Compound & Functional & Result \\
\hline
Ni (111) on a BaO-terminated BaZrO$_{3}$ (001) substrate & r2SCAN+rVV10 & interface spacing 2.38 Å \\
Pm-3m TbHg(110) on Fm-3m TiC(100) & r2SCAN+rVV10 & work of separation per unit area 2.30 J m-2; shortest interfacial contact distance 2.33 Å; ΔΦ (film relative to the substrate) -0.911 eV \\